According to LDA, wurtzite AlN co-doped with Mg (8.33% of cation sites) and Zr (8.33% of cation sites) ((0001)-oriented film at +2% biaxial strain, single Al40Mg4Zr4N48 special quasirandom structure) (remark: not checked against measurements) has a longitudinal sound speed along c at open circuit of 9.15 km/s.
At the optB88-vdW//rev-vdW-DF2 level, the reaction Ir(MeCp)(cod)* → Ir(cyclo[CCH2CH2CHCHCH2CH2CH])(MeCp)* + H* on Ir(111) precovered with 5.6 NH per nm² (1.61 nm² cell, cod: 1,5-cyclooctadiene) (remark: the same calculation in rev-vdW-DF2 missed its lab check on clean surfaces' barriers; the layer has a lower arrangement that the search missed; the search may have missed a lower arrangement of the layer) shows an activation barrier from the adsorbed reactant of 1.23 eV.
At the ωB97M-V/SMD//B3LYP-D4 level, the transition state in the aqueous cleavage of the W-O bond of WO2(OH)-OWO2OH (a cluster model of WO3) by OH⁻ (no further explicit waters, etchant at 1 mol/L, hydrolysis; at this point: W-O breaks) shows a W-O Wiberg bond order (bond to the leaving group) of 0.06, an intrinsic atomic orbital charge on the central W of 2.12 e and an intrinsic atomic orbital charge on the leaving O of -0.83 e.
According to transition-state theory on rev-vdW-DF2//r2SCAN+rVV10, the reaction [C5H9O2]* + Ru(tmm)(CO)3 → [C5H9O2]Ru(tmm)(CO)2* + CO (Ru(tmm)(CO)3 = tricarbonyl(trimethylenemethane)ruthenium) at a full inhibitor layer of pivalic acid (bound by tBuCOOH → C5H9O2* + ½ H2; 3.4 per nm²) on bare Cu(111) (1.48 nm² cell, gas at 10 Pa) (remark: not checked against measurements; a higher saddle may lie on the way; an unconfirmed saddle; with estimated vibrations) has a log10 of the net rate per site in s⁻¹, ignoring competing reactions (150 °C) of -31.5, a log10 of the net rate per site in s⁻¹, ignoring competing reactions (250 °C) of -25.6 and a log10 of the net rate per site in s⁻¹, ignoring competing reactions (350 °C) of -21.6.